Simulation summary

- W3MoS8 in P-6m2, -1.2% biaxial strain in the (0001) plane: GFN1-xTB (tight binding) hole mass (harmonic mean over directions) 0.761 m_e, energy relative to the unstrained cell 3.556 meV/atom, mean in-plane stress, positive in tension -2.836 GPa
- 8H-SiC in P63mc, No. 186, uniaxially strained by -1.5% along [11-20]: optB88-vdW hole mass (harmonic mean over directions) 0.694 m_e; vs experiment: unstrained SiC (phase not stated): hole mass 1 m_e (mean value)
- barium lanthanum niobium oxide Ba2LaNbO6 in C2/m, No. 12, +1% (001) biaxial strain: RPBE hole mass (harmonic mean over directions) 1.786 m_e
- Ga5PAs4 in R3m, No. 160: LDA hole mass (harmonic mean over directions) 0.074 m_e
- TiHf2S5Se, two-dimensional (2D) nanosheet: PBE hole mass (harmonic mean over directions) 0.220 m_e
- LiCaP in P-62m: PBE hole mass (harmonic mean over directions) 0.328 m_e
- K2Ca2Cl5Br in Cmmm: PBEsol (remark: doubtful) hole mass (harmonic mean over directions) 1.570 m_e
- Ba8Sb4OH2 in I4/mmm, +2.4% biaxial strain in the (001) plane, other dimensions held: PBEsol hole mass (harmonic mean over directions) 0.306 m_e, energy relative to the unstrained cell 9.960 meV/atom, mean in-plane stress, positive in tension 1.895 GPa
- ZrGeO4 in P-4m2, No. 115: PBE (remark: doubtful) hole mass (harmonic mean over directions) 1.624 m_e
- scandium gallium aluminum nitride ScGaAl2N4 in Pm, No. 6: revPBE (remark: doubtful) hole mass (harmonic mean over directions) 1.545 m_e
- Hf2Si3C5 in R3m, No. 160, +2% (0001) biaxial strain: PBE hole mass (harmonic mean over directions) 0.565 m_e, energy relative to the unstrained cell 10.39 meV/atom, mean in-plane stress, positive in tension 6.364 GPa
- SiGeO4 in P21/c, No. 14, +1.5% (001) biaxial strain: PBE hole mass (harmonic mean over directions) 1.382 m_e, energy relative to the unstrained cell 4.715 meV/atom, mean in-plane stress, positive in tension 5.864 GPa
- MgCd4Se2Te3 in I-4m2, +0.75% uniaxial strain along [110]: LDA hole mass (harmonic mean over directions) 0.186 m_e, energy relative to the unstrained cell 0.152 meV/atom, uniaxial stress, positive in tension 0.214 GPa
- GeSi3O8 in Pmmm, -1.5% uniaxial strain along [001]: PBEsol hole mass (harmonic mean over directions) 1.221 m_e, energy relative to the unstrained cell 3.432 meV/atom, uniaxial stress, positive in tension -8.470 GPa
- Sn2SSe3 in P3m1, No. 156, -2.25% (0001) biaxial strain: mBJ (remark: doubtful) hole mass (harmonic mean over directions) 0.603 m_e
- Hf4S7Se in P3m1, No. 156, -2.25% biaxial strain in (0001), no Poisson relaxation: LDA hole mass (harmonic mean over directions) 0.291 m_e